First-principles data

| Formula | Symmetry | System | Theory | Remark | Result |
|---|---|---|---|---|---|
| rubidium-intercalated graphite (RbC$_8$) | - | r2SCAN-optimized geometry with lattice parameters a < b < c | PBEsol | - | G/A (ballistic) across (001) 0.0786 ×10¹⁵ S/m²; G/A (ballistic) across (100) 0.438 ×10¹⁵ S/m²; G/A (ballistic) across (010) 0.417 ×10¹⁵ S/m²; G/A (ballistic) across (110) 0.419 ×10¹⁵ S/m²; G/A (ballistic) across (101) 0.429 ×10¹⁵ S/m²; G/A (ballistic) across (011) 0.392 ×10¹⁵ S/m² |
| cyclo[CH2CH2CH2CH2CHCH] adsorbed on Al-terminated γ-TiAl(110) | - | - | rev-vdW-DF2 | this method missed its lab check on binding energies | adsorption Gibbs free energy ΔG$_{ads}$(T, p) at T = 200 °C and p = 10 Pa, harmonic approximation 0.61 eV; adsorption Gibbs free energy ΔG$_{ads}$(T, p) at T = 300 °C and p = 10 Pa, harmonic approximation 0.84 eV; adsorption Gibbs free energy ΔG$_{ads}$(T, p) at T = 400 °C and p = 10 Pa, harmonic approximation 1.07 eV |
| amorphous InGaZnO_x (In/Ga/Zn molar ratio 10/1/1) | - | O atom (bonded to 4 In; to 3 In without the defect; 2.77 Å from the defect) at interstitial H (charge -1; as a hydroxyl; nearest metals In at 2.4 Å, In at 2.5 Å, In at 2.5 Å, In at 2.6 Å and In at 3.1 Å) | r2SCAN | not checked against measurements; a learned potential made the glass; it may ionize in a larger cell; metals trap two of the electrons, and in HSE06 such forms are almost never as stable as charge +1; includes a lasting rearrangement of the glass; without the cell's charged background, about 0.2 eV higher per unit of positive charge; with the core hole its sign may differ | initial-state O 1s core-level binding energy shift relative to the O average in the defect-free film 0.24 eV; O 1s BE shift (initial state only, same atom, defective minus pristine) 0.25 eV |
| perovskite-type CaTiO$_3$ | - | 0% biaxial strain in the (001) film plane, Pnma symmetry | r²SCAN+rVV10 | not checked against measurements | strain energy E$_{strain}$ relative to the zero-stress cell 0.0 meV per formula unit; mean of the two in-plane principal stresses (tension taken as positive) 0.2 GPa |
| bare TiN(100) surface | - | reaction [C4H7O]* + Mo(PhEt)2 → [C4H7O]Mo(PhEt)* + PhEt (Mo(PhEt)2 = bis(ethylbenzene)molybdenum) at a full inhibitor layer of butanal (bound by butanal → C4H7O* + ½ H2; 5.6 per nm²), 1.78 nm² supercell, gas pressure 10 Pa | transition-state theory on optB88-vdW//r²SCAN+rVV10 | not checked against measurements; a higher saddle may lie on the way; from a constrained structure, not a true saddle; its electronic state is in doubt; with estimated vibrations | Arrhenius E$_a$ of the reaction from the adsorbed state at 250 °C 4.64 eV; log10 of the rate constant from the adsorbed state in s⁻¹ at 250 °C -31.9; log10 of the reverse rate constant in s⁻¹ at 250 °C -4.1 |
| amorphous Si$_3$N$_4$ with 4.3 NH$_2$ and 4.3 NH per 100 Å² of surface | - | dimethylbis(methylcyclopentadienyl)hafnium adsorbed on a full inhibitor layer of acetic acid (bound by AcOH + NH2* → C2H3O2* + NH3; 4.3 per nm²), less one molecule per cell,, 1.16 nm² supercell | transition-state theory on r²SCAN+rVV10 | not checked against measurements; crowded by its periodic images; one patch of a glass that a learned potential made; the slab has a lower form; with estimated vibrations | Arrhenius activation energy for molecular desorption (250 °C) 0.86 eV; log10 of the frequency factor for molecular desorption in s⁻¹ at 250 °C 18.4; 150 °C rate constant for desorption as the intact molecule, as log10(k/s⁻¹) 8.1; 250 °C rate constant for desorption as the intact molecule, as log10(k/s⁻¹) 10.1; 350 °C rate constant for desorption as the intact molecule, as log10(k/s⁻¹) 11.4 |
| amorphous Al$_2$O$_3$ surface at a coverage of 7.2 F atoms per nm² | - | F atom (bonded to B) of intact adsorbed BF3, θ = 0.90 nm⁻² | HSE06 ΔSCF on r²SCAN+rVV10 geometries | its lab check passed, but had no case like this; one small patch, and a learned potential made the glass; the surface is metastable, as it has a lower form; a bond of the surface opens | F 1s core ionization energy (relative to the vacuum level of the surface with no adsorbate, calibrated using one experimental peak) 692.67 eV |
| P-doped 3C-SiC (F-43m) with 3.12% of the Si sites substituted (1.5×10²¹ cm⁻³) | - | neutral dopants on a regular lattice, r2SCAN cell of the dopant-free crystal, SOC off | r2SCAN | the same calculation in HSE06 missed its lab check | E$_F$ − E$_{VBM}$ 2.338 eV; conduction-electron optical mass m$_{opt}$ 0.377 m_e; Drude plasma frequency 2.35 eV |
| wurtzite zinc oxide | - | complex of a Cu atom occupying a Zn lattice site and the Zn vacancy, minimum-energy configuration at every charge state | DD-r²SCAN | not checked against measurements | charge-state transition level (-/2-) referenced to the VBM 1.59 eV; pressure coefficient of ε(-1/-2) − E$_V$ 8 meV/GPa; rate of change with pressure of E$_C$ − E$_T$ for the (-1/-2) level 8 meV/GPa |
| amorphous InGaZnO$_4$ cooled from the melt at 270 K/ps | - | H atom (neighbours Ga at 1.58 Å (which has 4 O), Ga at 2.15 Å (4 O), In at 2.24 Å (5 O); nearest O at 2.38 and 2.39 Å) at interstitial H (charge -1; as H on metal; nearest metals Ga at 1.6 Å, Ga at 2.2 Å, In at 2.2 Å, Ga at 2.8 Å and Zn at 3.0 Å) | r2SCAN | such values missed their lab check, which had only other elements; a learned potential made the glass; usually not the lowest form at this charge | nuclear quadrupole coupling constant C_Q of ²H 0.069 MHz; quadrupolar asymmetry 0.35 |
| initially bare AlN(10-10), after adsorbing 13.0 F per nm² | - | reaction F(g) → F(surface), 0.93 nm² cell | RPBE//r²SCAN+rVV10 | not checked against measurements; a rebuilt layer, which a real surface needn't reach; not fully relaxed | mean energy of reaction for building up this coverage from zero -4.65 eV |
| cubic boron arsenide | No. 216 | Sn replacing As at the coherent twin interface with (111) twin plane, twinned by rotation, not reflection, net charge -1 | PBEsol on rescaled r²SCAN geometries (VASP) | not checked against measurements; uncertain by about 0.005 eV from the potential step across the fault | dopant segregation energy at the site closest to the fault plane, taken from the side of the polar fault with the lower dopant energy, negative values meaning segregation is favored -0.083 eV |
| reaction MoH2Cp2* + O* → MoH2(cyclo[CCHCHCHCH])(Cp)* + OH* on Mo(321) | - | - | harmonic transition-state theory on rev-vdW-DF2 | this method missed its lab check on barriers; a much lower path may exist | log10 k$_{fwd}$ (s⁻¹ per site, unit coverages) at 200 °C -10.0; log10 k$_{fwd}$ (s⁻¹ per site, unit coverages) at 300 °C -6.0; log10 k$_{fwd}$ (s⁻¹ per site, unit coverages) at 400 °C -3.2; log10 of the reverse reaction rate per site in s⁻¹ at unit coverages and 300 °C -12.2 |
| CH$_3$C(C)C(C)CH on Ru(10$\bar{1}$1) | - | - | rev-vdW-DF2 | - | shortest interfacial C–Ru bond, adsorbate C to surface Ru 2.01 Å; d$_{max}$(C-C) within the adsorbate 1.50 Å |
| W-site Si at the symmetric tilt grain boundary with (114) boundary plane and [1$\bar{1}$0] tilt axis in C11b WSi$_2$ | - | substituting for W on the boundary plane, one antisite atom per 0.82 nm² | r2SCAN | not checked against measurements; the antisite atom relaxes over 1 Å off that site | segregation energy relative to a substitutional site in bulk WSi$_2$ (negative = favorable segregation) -3.03 eV |
| gas-phase dissociative electron attachment e⁻ + c-C4F6 → C4F5⁻ (SMILES F[C]1C(F)=C(F)C1(F)F) + F | - | parent molecule: hexafluorocyclobutene | PBE0-D3(BJ)//ωB97X-D3(BJ) | not checked against measurements | thermochemical reaction threshold ΔE(0 K) 2.82 eV |
| H + Cl system (two neutral atoms in free space) | - | lowest electronic state found, head-on collision, vs. center-of-mass energy | scalar-relativistic Hartree-Fock | not checked against measurements | distance of closest approach r$_0$ at E = 1000 eV 0.1216 Å; distance of closest approach r$_0$ at E = 3000 eV 0.0567 Å |
| freestanding (100)-oriented antipolar Pbca ZrO$_2$ thin film with a thickness of 6 cation layers | - | hkl for a 10.1 × 5.3 × 5.1 Å cell, 1 O_ads (peroxo) per 27 Å² cell per side | HSE06 on r²SCAN+rVV10 geometries | not checked against measurements; the k-mesh can miss a band edge | energy from the valence band maximum to the vacuum level (average of both surfaces) 8.04 eV; electron affinity averaged over both surfaces 3.06 eV; calculated electronic band gap (counting any surface states) 5.0 eV |
| bare W(110) surface | - | reaction Hf(OiPr)4 → Hf(OiPr)3* + OiPr* (Hf(OiPr)4 = tetraisopropoxohafnium) at a full inhibitor layer of bis(dimethylamino)dimethylsilane (bound by SiMe2(NMe2)2 → SiC4H12N* + C2H6N*; 1.3 per nm²), 1.48 nm² supercell | r²SCAN+rVV10 | not checked against measurements; from a constrained structure, not a true saddle; the inhibitors move aside, over an unknown barrier | apparent activation energy relative to the separated reactants 1.24 eV; activation barrier from the adsorbed state 2.21 eV; change in transition-state energy on inhibition, inhibited minus uninhibited, most favourable site on each surface 4.72 eV |
| gaseous PhPO3H2⁻ | - | doublet, anion of: phenylphosphonic acid | ωB97X-D3(BJ) | the ion is at best metastable | net charge on each OH group from Hirshfeld population analysis -0.1 e; Hirshfeld atomic charge of P 0.41 e; Hirshfeld charge on the O atom not bonded to H -0.47 e; Hirshfeld charge on the C atom not bonded to H -0.22 e; least positive CH fragment charge (Hirshfeld) -0.16 e; Hirshfeld charge of the most positive CH group -0.07 e |
| BN(a) → B(a) + N(a) dissociation step on the Rh(111) facet | - | - | harmonic transition-state theory on rev-vdW-DF2 | this method missed its lab check on barriers | log10 k$_{fwd}$ (s⁻¹) at 200 °C 0.8; log10 k$_{fwd}$ (s⁻¹) at 300 °C 2.9; log10 k$_{fwd}$ (s⁻¹) at 400 °C 4.4; log10 of the reverse reaction rate per site in s⁻¹ at unit coverages and 300 °C 1.1 |
| defect complex of an oxygen vacancy and an added fluorine atom near the a-Al$_2$O$_3$/a-InGaZnO$_4$ heterointerface | - | depth in a-Al$_2$O$_3$ = 5.1 Å, relative to interface 1 | HSE06 | one site in one model; shallow levels aren't counted | q for E$_{VBM}$ ≤ E$_F$ ≤ E$_{CBM}$ in a-InGaZnO$_4$ 1 e |
| ZB gallium arsenide | - | complex of a N atom occupying an As lattice site and the Ga vacancy, charge -1, spin 1, about Cs symmetry, nucleus: As with 4 Ga at 2.45 to 2.49 Å, 4.09 Å from the atom with the most spin, mean of 2 alike | HSE06 | - | ⁷⁵As nuclear quadrupole coupling constant 14.3 MHz; η$_{EFG}$ 0.44; atomic spin population (Voronoi partitioning) 0.041 electrons; net s-electron spin within the atom's projector augmented-wave sphere 0.002 electrons; N$_p$↑ − N$_p$↓ in the atom's PAW sphere 0.023 electrons |
| amorphous SiO2 with 4.1 OH per nm² | - | benzaldehyde adsorbed, 1.45 nm² cell | transition-state theory on r²SCAN+rVV10 | not checked against measurements; one patch of a glass that a learned potential made; the slab has a lower form | Arrhenius activation energy for molecular desorption (250 °C) 1.23 eV; log10 of the frequency factor for molecular desorption in s⁻¹ at 250 °C 18.5; 150 °C rate constant for desorption as the intact molecule, as log10(k/s⁻¹) 3.9; 250 °C rate constant for desorption as the intact molecule, as log10(k/s⁻¹) 6.7; 350 °C rate constant for desorption as the intact molecule, as log10(k/s⁻¹) 8.6; 450 °C rate constant for desorption as the intact molecule, as log10(k/s⁻¹) 9.9 |